3C-GaP, vacancy–oxygen defect pair (Vac_{Ga}–O_{P}), charge 0, spin 1, about C3v symmetry, nucleus: P with 3 Ga at 2.34 to 2.36 Å, with the most spin, mean of 3 alike
functional: DD-PBE0 on HSE06 geometries
remark: the isotropic part lacks core polarization
isotropic component of the phosphorus-31 hyperfine tensor: 214 MHz
³¹P dipolar HFC A_dip (A∥ = A_iso + 2A_dip): 70.6 MHz